Formula, Symmetry, Method, Hole self-trapping energy [eV], Depth of the self-trapped hole's level [eV], Hole hopping barrier [eV]
BaTiF6, R-3m, r²SCAN, 1.44, 3.62, 0.05